(0001)-oriented wurtzite Al0.86B0.14N between shorted (111)-oriented tantalum electrodes, film 8 cation planes thick with zigzag-chain ordering of the minority cation, bcc Ta electrode strained to the film's in-plane lattice, monodomain
functional: r2SCAN+rVV10
remark: not checked against measurements; an electrode reconstructed; an interface reacted
out-of-plane zero-field polarization of the structure in the film's middle (counted from the layered hexagonal structure): 137.7 μC/cm²
electric displacement field in the film's middle: 136.8 μC/cm²
out-of-plane strain in the film's middle (relative to the bulk at the same in-plane lattice): 0.0 %

short-circuited Cr(001)/BaTiO3(001)/Cr(001) capacitor with a tetragonal P4mm film, 17 cation planes thick, ending in BaO, bcc Cr strained to fit the film, started as one domain, polarity named as it started
functional: r2SCAN+rVV10
remark: not checked against measurements; the film split into two opposed domains, so its polarization and field are only means; carriers spilled into the film in r2SCAN+rVV10, so barriers and fields reflect a pinned band edge, not the interface
out-of-plane zero-field polarization of the structure in the film's middle: 5.7 μC/cm²